formula & method & remark & log10 of the doping limit in cm⁻³ \\
\hline
10^20.01 cm⁻³ Ga-doped germanium grown at a temperature of 750 °C & VASP (PBEsol with hybrid band edges) & in holes, at the solubility limit & 20.54 \\
AlGaN with 55% Al content doped with 10^19.5 cm⁻³ of silicon and grown at 1050 °C under Δμ(N) = −0.5 eV & our DFT code (r2SCAN, Freysoldt) & the most electrons that any dose of the donor gives & 18.60 \\
Mg-doped CuAlO2 (10^15 cm⁻³) grown at 1100 °C with an anion share of 1 and a Cu share of 0.5 & VASP (PBEsol) & in holes, at the solubility limit & 20.83 \\
WS2:Ta ([Ta] = 10^18 cm⁻³, growth temperature 700 °C, anion share 0.1) & VASP (PBEsol with hybrid band edges) & in holes, at the solubility limit & 19.70 \\